crystal & symmetry & functional & result \\
\hline
CoGeNd & P4/nmm & r²SCAN & mean Nd Bader volume 22.0 Å³; mean Co Bader volume 14.0 Å³; mean Ge Bader volume 24.4 Å³ \\
As$_{2}$Ga$_{2}$O$_{7}$Ra & R32 & r²SCAN & energy spacing of the two uppermost valence bands 0.01 eV \\
Co$_{7}$Hf$_{3}$Ni$_{2}$ & R$\bar{3}$m & r²SCAN & mean Hf Bader volume 13.6 Å³; mean Co Bader volume 13.0 Å³; mean Ni Bader volume 12.5 Å³ \\
GaTaZr & P4/nmm & r²SCAN & number of electrons in occupied 4d states per Zr atom 2.9; Zr 4d-band center vs. E$_{F}$ (occupied states) -1.44 eV; number of electrons in occupied 5d states per Ta atom 4.0; Ta 5d-band center vs. E$_{F}$ (occupied states) -1.86 eV; number of electrons in occupied 4s states per Ga atom 1.1; Ga 4s-band center vs. E$_{F}$ (occupied states) -6.63 eV \\